Simulation summary

Compound  System  Theory  Remark  Initial-state Bader charge of Mo (no core hole) [e]  Q$_{Bader}$ of Mo (final state, incl. core-hole charge) [e]
0.5 ML O(3-fold hollow)/Mo(110)-(2×1)  surface Mo atom (bonded to 2 O and 10 Mo, and to N of the adsorbate; 1.0 Å below the adsorbate-free surface's top heavy atom) beside intact adsorbed HfCp(NMe2)3, surface coverage 0.89 nm⁻²  r2SCAN on r2SCAN+rVV10 geometries  at best metastable, as a reacted form is lower  0.69  0.23